Computed values

Mg5Ag3In (space group P63/mcm) was studied in DFT-r2SCAN, where its color coordinate L* equals 93, its color coordinate a* equals 1, its CIE 1976 b* coordinate equals 1 and its C* (CIELAB color) equals 1.
Within DFT-r2SCAN, MgRu2P2 (space group I4/mmm, No. 139) is found to have a color coordinate L* of 70, a color coordinate a* of -1, a CIE 1976 b* coordinate of -3 and a C* (CIELAB color) of 3.
BaAg4Sn (space group F-43m, No. 216) was studied in DFT-r2SCAN, where its color coordinate L* equals 87, its color coordinate a* equals 0.00, its CIE 1976 b* coordinate equals 5 and its C* (CIELAB color) equals 5.
Within DFT-r2SCAN, BaSrPdPt (space group Amm2, No. 38) is found to have a color coordinate L* of 71, a color coordinate a* of -2, a CIE 1976 b* coordinate of -2 and a C* (CIELAB color) of 3.
Within DFT-r2SCAN, Ca5Rh2Zn5 (space group C2/m, No. 12) is found to have a color coordinate L* of 80, a color coordinate a* of 0.00, a CIE 1976 b* coordinate of 3 and a C* (CIELAB color) of 3.
Sr2PdPt3Sn4 (space group P-4m2, No. 115) was studied in DFT-r2SCAN, where its color coordinate L* equals 82, its color coordinate a* equals 0.00, its CIE 1976 b* coordinate equals 12 and its C* (CIELAB color) equals 12.
MgAu2Sb (space group P4/mmm) was studied in DFT-r2SCAN, where its color coordinate L* equals 82, its color coordinate a* equals -2, its CIE 1976 b* coordinate equals -5 and its C* (CIELAB color) equals 5.
Zr2CrRh (space group P4/mmm, No. 123) was studied in DFT-r2SCAN, where its color coordinate L* equals 79, its color coordinate a* equals 4, its CIE 1976 b* coordinate equals 6 and its C* (CIELAB color) equals 8.